YAlPAs (space group R3m, no. 160) by DFT-PBEsol -> formation energy -0.68 eV/atom
MgPt₂Zn₂Ga₂ (space group R3̄m, no. 166) by PET-MAD-S 1.6 (machine-learned potential) -> formation energy -0.59 eV/atom